Calculated properties

InAl4As3Sb2 [Cm], (010) surface, 6.3 Å film by DFT-PBEsol → ionization energy 5.17 eV